## K6OPo2 in #164
DFT (PBEsol) results
lowest optical-branch frequency at the BZ center (negative for an imaginary mode): 43.32 1/cm

## Fe2BiSbO8 in #71, +0.8% uniaxial deformation along [100]
r2SCAN meta-GGA results
lowest optical-branch frequency at the BZ center (negative for an imaginary mode): 72.41 1/cm

## Cs2Ag2TiS4 in #21
r2SCAN meta-GGA results
lowest optical-branch frequency at the BZ center (negative for an imaginary mode): 23.73 1/cm
mean electronic dielectric constant ε∞: 4.511
isotropically averaged refractive index n(λ → ∞): 2.124

## Ag2CuSbS4 in I-42m
r2SCAN meta-GGA results
lowest optical-branch frequency at the BZ center (negative for an imaginary mode): 42.08 1/cm
orientation-averaged phonon thermal conductivity at room temperature: 0.953 W/mK
in-plane (⊥ c) lattice thermal conductivity at room temperature: 1.085 W/mK
c-axis κ_lat at room temperature: 0.688 W/mK
average lattice thermal conductivity of the isotopically pure crystal at room temperature: 0.955 W/mK

## MnAl in #221, under biaxial strain of -1.6% in the (110) plane
HSE06 hybrid DFT results
lowest optical-branch frequency at the BZ center (negative for an imaginary mode): 277.5 1/cm

## 1T-NbSe2 in P-3m1
vdW-DF-cx results
lowest optical-branch frequency at the BZ center (negative for an imaginary mode): 140.9 1/cm

## Cu2ZrCl6 in #146
rVV10 results
lowest optical-branch frequency at the BZ center (negative for an imaginary mode): 54.09 1/cm

## Mn2CoNi9 in P-3m1
MACE-MPA-0 (machine-learned potential) results
lowest optical-branch frequency at the BZ center (negative for an imaginary mode): 120.8 1/cm

## RbTlO2 in #160
PET-OMAD-S (machine-learned potential) results
lowest optical-branch frequency at the BZ center (negative for an imaginary mode): 63.50 1/cm
orientation-averaged phonon thermal conductivity at room temperature: 3.787 W/mK
in-plane (⊥ c) lattice thermal conductivity at room temperature: 4.263 W/mK
c-axis κ_lat at room temperature: 2.835 W/mK
average lattice thermal conductivity of the isotopically pure crystal at room temperature: 3.799 W/mK

## YScC in #10, +0.8% uniaxial deformation along [010]
DFT (PBEsol) results
lowest optical-branch frequency at the BZ center (negative for an imaginary mode): 129.0 1/cm

## CuAgCdSnS4 in I-4
DFT-LDA results
lowest optical-branch frequency at the BZ center (negative for an imaginary mode): 44.66 1/cm

## ScInAl2N4 in P-4m2, at 5 GPa
DFT (PBEsol) results
lowest optical-branch frequency at the BZ center (negative for an imaginary mode): 114.4 1/cm

## Ca2SbBr in #123
r2SCAN meta-GGA results
lowest optical-branch frequency at the BZ center (negative for an imaginary mode): 59.92 1/cm

## KAlO2 in #33
MACE-MPA-0 (machine-learned potential) results
lowest optical-branch frequency at the BZ center (negative for an imaginary mode): 61.09 1/cm

## Li2GaAlSe4 in #121
r2SCAN meta-GGA results
lowest optical-branch frequency at the BZ center (negative for an imaginary mode): 85.78 1/cm

## Cs2ZnCl2Br2 in #139
WC results
lowest optical-branch frequency at the BZ center (negative for an imaginary mode): 45.70 1/cm

## Y3Pt2Ga in P4/mmm
HSE12s results
lowest optical-branch frequency at the BZ center (negative for an imaginary mode): 45.95 1/cm

## hexagonal Fe2Ge
PET-OMat-S (machine-learned potential) results
lowest optical-branch frequency at the BZ center (negative for an imaginary mode): -114.0 1/cm

## BaMgAsBr in #129
DFT (PBEsol) results
lowest optical-branch frequency at the BZ center (negative for an imaginary mode): 47.12 1/cm
mean electronic dielectric constant ε∞: 7.322
isotropically averaged refractive index n(λ → ∞): 2.706

## TiAl3-type Pd3In in #139, pressure: 7.5 GPa
HSE06 hybrid DFT results
lowest optical-branch frequency at the BZ center (negative for an imaginary mode): 148.4 1/cm

## KRbHgTe in #216
SevenNet-0+D3(BJ) (machine-learned potential) results
lowest optical-branch frequency at the BZ center (negative for an imaginary mode): 37.60 1/cm

## Ba2Au in P-3m1, +4.5% shear strain between [11-20] and [0001]
vdW-DF2 results
lowest optical-branch frequency at the BZ center (negative for an imaginary mode): 56.64 1/cm

## ordered SnS1.75Se0.25 in #160
PET-OMat-S (machine-learned potential) results
lowest optical-branch frequency at the BZ center (negative for an imaginary mode): 61.37 1/cm
orientation-averaged phonon thermal conductivity at room temperature: 4.748 W/mK
in-plane (⊥ c) lattice thermal conductivity at room temperature: 4.614 W/mK
c-axis κ_lat at room temperature: 5.018 W/mK
average lattice thermal conductivity of the isotopically pure crystal at room temperature: 4.819 W/mK

## In3Al2GaSb6 in P31m
DFT (PBEsol) results
lowest optical-branch frequency at the BZ center (negative for an imaginary mode): 33.22 1/cm